{"compound": "rhombohedral Hf2Ni3Si", "space_group": "R-3m, #166", "system": "(11-23) surface, spin-restricted", "method": "r²SCAN", "surface energy [J/m²]": 2.1}
{"compound": "monoclinic Cu2ZnSiSe2S2", "space_group": "C2, #5", "system": "(210) surface", "method": "r²SCAN", "surface energy [J/m²]": 0.5}
{"compound": "monoclinic MgZn31O16Se16", "space_group": "C2, #5", "system": "(11-1) surface", "method": "r²SCAN", "surface energy [J/m²]": 0.6}
{"compound": "trigonal LiY3Zn2", "space_group": "P-3m1, #164", "system": "(10-10) surface", "method": "r²SCAN", "surface energy [J/m²]": 1.1}
{"compound": "monoclinic Ag2Ga2Te3S", "space_group": "C2, #5", "system": "(110) surface", "method": "r²SCAN+rVV10", "surface energy [J/m²]": 0.4}
{"compound": "monoclinic Ba7Fe7F34", "space_group": "C2/m, #12", "system": "(110) surface", "method": "r²SCAN", "surface energy [J/m²]": 0.5}
{"compound": "monoclinic AgCu7Ga8O16", "space_group": "C2/m, #12", "system": "(20-1) surface", "method": "r²SCAN", "surface energy [J/m²]": 0.8}
{"compound": "cubic TaW", "space_group": "Fd-3m, #227", "system": "(210) surface", "method": "r²SCAN", "surface energy [J/m²]": 3.4}